DFT results

| compound | system | theory | remark | result |
|---|---|---|---|---|
| H-terminated Ru(0001) with one H atom in every fcc hollow | reaction HfCp(NMe2)3 → C11H22HfN3* + H* (by C-H scission; HfCp(NMe2)3 = (cyclopentadienyl)tris(dimethylamido)hafnium), 1.01 nm² supercell, gas pressure 10 Pa | transition-state theory on rev-vdW-DF2//r²SCAN+rVV10 | this method missed its lab check on sticking probabilities; a lower, reacted state exists; another reaction may be faster | Arrhenius activation energy of the reaction from the adsorbed state (250 °C) 1.10 eV; log10 of the rate constant of the reaction from the adsorbed state in s⁻¹ (250 °C) 2.7; log10 of the reverse rate constant in s⁻¹ (250 °C) 10.8; log10 of the reaction probability per collision (250 °C) -9.1 |
| amorphous SiO2 with 4.1 OH per 100 Å² of surface | reaction O-H* + SiMe2(nBu)(NMe2) → O-SiMe2(nBu)* + HNMe2 (SiMe2(nBu)(NMe2) = butyl(dimethylamino)dimethylsilane), 1.45 nm² supercell, gas pressure 10 Pa | transition-state theory on HSE06-D3(BJ)//r²SCAN+rVV10 | r2SCAN+rVV10 missed its lab check on sticking probabilities; one patch of a glass that a learned potential made; the slab has a lower form; with estimated vibrations | Arrhenius activation energy of the reaction from the adsorbed state (250 °C) 0.74 eV; log10 of the rate constant of the reaction from the adsorbed state in s⁻¹ (250 °C) 4.7; log10 of the reverse rate constant in s⁻¹ (250 °C) 5.5; log10 of the reaction probability per collision (250 °C) -3.1 |
| bare W(110) | reaction HfCpCl3 → Hf(C5H5)Cl2* + Cl* (HfCpCl3 = trichloro(cyclopentadienyl)hafnium) at a full inhibitor layer of acetylacetone (enol) (bound by Hacac → C5H7O2* + ½ H2; 2.7 per nm²), less one molecule per cell,, 1.48 nm² cell, gas at 10 Pa | transition-state theory on optB88-vdW//r²SCAN+rVV10 | not checked against measurements; with estimated vibrations | Arrhenius activation energy of the reaction from the adsorbed state (250 °C) 0.38 eV; log10 of the rate constant of the reaction from the adsorbed state in s⁻¹ (250 °C) 9.5; log10 of the reverse rate constant in s⁻¹ (250 °C) 11.3; log10 of the forward rate per site in s⁻¹, ignoring the reverse reaction (250 °C) 4.1 |
| bare TiN(100) surface | reaction Zr(NMe2)4 → C8H23N4Zr* + H* (by C-H scission, on the surface's metal atoms; Zr(NMe2)4 = tetrakis(dimethylamido)zirconium) at a full inhibitor layer of bis(dimethylamino)dimethylsilane (bound by SiMe2(NMe2)2 → SiC4H12N* + C2H6N*; 1.1 per nm²), less one molecule per cell,, 1.78 nm² supercell, gas pressure 10 Pa | transition-state theory on optB88-vdW//r²SCAN+rVV10 | not checked against measurements; its electronic state is in doubt; with estimated vibrations | Arrhenius activation energy of the reaction from the adsorbed state (250 °C) 1.42 eV; log10 of the rate constant of the reaction from the adsorbed state in s⁻¹ (250 °C) -0.6; log10 of the reverse rate constant in s⁻¹ (250 °C) 6.6; log10 of the reaction probability per collision (250 °C) 0.0 |
| amorphous Si3N4 with 4.3 NH2 and 4.3 NH per nm² | reaction [C5H8O2]H* + RuO4 → [C5H8O2]ORuO2(OH)* at a full inhibitor layer of pivalic acid (bound by tBuCOOH + NH2* → C5H9O2* + NH3; 3.4 per nm²), 1.16 nm² cell, gas at 10 Pa | transition-state theory on HSE06-D3(BJ)//r²SCAN+rVV10 | not checked against measurements; an unconfirmed saddle; its edge-sharing tetrahedra may be unusually reactive; its electronic state is in doubt; one patch of a glass that a learned potential made; the slab has a lower form; with estimated vibrations | Arrhenius activation energy of the reaction from the adsorbed state (250 °C) 1.01 eV; log10 of the rate constant of the reaction from the adsorbed state in s⁻¹ (250 °C) 2.4 |
| amorphous Al2O3 with 7.2 OH per 100 Å² of surface | reaction O-H* + SiMe2(nOct)(NMe2) → O-SiMe2(nOct)* + HNMe2 (SiMe2(nOct)(NMe2) = (dimethylamino)dimethyl(octyl)silane), 2.22 nm² supercell, gas pressure 10 Pa | transition-state theory on optB88-vdW//r²SCAN+rVV10 | r2SCAN+rVV10 missed its lab check on sticking probabilities; a lower path may exist; crowded by its periodic images; one patch of a glass that a learned potential made; the slab has a lower form | Arrhenius activation energy of the reaction from the adsorbed state (250 °C) 1.22 eV; log10 of the rate constant of the reaction from the adsorbed state in s⁻¹ (250 °C) 1.3 |
| amorphous HfO2 with 6.7 OH per 100 Å² of surface | reaction [C6H6N]* + Hf(MeCp)2Me2 → Me* + [C6H6N]Hf(MeCp)2Me (Hf(MeCp)2Me2 = dimethylbis(methylcyclopentadienyl)hafnium) at a full inhibitor layer of aniline (bound by aniline + OH* → C6H6N* + H2O; 4.2 per nm²), 1.19 nm² supercell, gas pressure 10 Pa | transition-state theory on optB88-vdW//r²SCAN+rVV10 | not checked against measurements; a higher saddle may lie on the way; crowded by its periodic images; from a constrained structure, not a true saddle; one patch of a glass that a learned potential made; with estimated vibrations | Arrhenius activation energy of the reaction from the adsorbed state (250 °C) 2.26 eV; log10 of the rate constant of the reaction from the adsorbed state in s⁻¹ (250 °C) -10.5 |
| bare copper(111) | reaction Hf(NMe2)4 → C8H23HfN4* + H* (by C-H scission; Hf(NMe2)4 = tetrakis(dimethylamido)hafnium) at a full inhibitor layer of iodoethane (bound by EtI → C2H5* + I*; 2.7 per nm²), less one molecule per cell,, 1.48 nm² supercell, gas pressure 10 Pa | transition-state theory on r²SCAN+rVV10 | not checked against measurements; an unconfirmed saddle; with estimated vibrations | Arrhenius activation energy of the reaction from the adsorbed state (250 °C) 0.67 eV; log10 of the prefactor of the reaction from the adsorbed state in s⁻¹ (250 °C) 9.9; log10 of the rate constant of the reaction from the adsorbed state in s⁻¹ (250 °C) 3.4; log10 of the reverse rate constant in s⁻¹ (250 °C) 11.1; log10 of the reaction probability per collision (250 °C) -6.2 |